- Si(100)-(2×1), with one H on each dimer atom, band of the C-N stretch of N bonded to C and Mo (mixed with the symmetric Mo-N stretch of N bonded to C and Mo; the highest in wavenumber of 3 such; one mode per cell) at the reacting site after the step Si-H* + Mo(NtBu)2(NMe2)2 → Si-Mo(NtBu)2(NMe2)* + HNMe2, 1.2 nm² cell: r2SCAN+rVV10 (remark: the product may have lower forms) harmonic wavenumber 1251 cm-1, harmonic wavenumber with D in place of H 1246 cm-1
- SiO2 (amorphous, surface OH: 4.1 nm⁻²), band of the symmetric C-H stretch of CH3 bonded to O (3 modes per cell) at the reacting site after the step O-H* + Si(nPr)(OMe)3 → O-Si(OMe)3* + C3H8, 1.5 nm² cell: r2SCAN+rVV10 (remark: such values missed their lab check in r2SCAN+rVV10; one small patch, and a learned potential made the glass; the product may have lower forms) harmonic wavenumber (intensity-weighted mean) 3007 cm-1, anharmonic wavenumber (Morse estimate) 2878 cm-1, harmonic wavenumber with D in place of H 2154 cm-1
- fully OH-covered Si-face 4H-SiC(0001) surface (one OH on each surface Si), band of the bend of OH bonded to Si (mixed with the Si-O stretch of OH bonded to Si; the 4th highest in wavenumber of 4 such; one mode per cell) at the reacting site after the step O-H* + Hf(NMe2)4 → O-Hf(NMe2)3* + HNMe2, 1.0 nm² cell: r2SCAN+rVV10 (remark: an idealized termination; the product may have lower forms) harmonic wavenumber 919 cm-1, harmonic wavenumber with D in place of H 677 cm-1
- zinc-blende GaAs in F-43m, vacancy of As next to interstitial H, charge +2, C3v symmetry, local vibrational mode: the 2nd highest of 2, a bend or wag of H across its bond to Ga, 2-fold degenerate: PBEsol at r2SCAN's lattice harmonic wavenumber (64-site cell, one k-point) 442 cm-1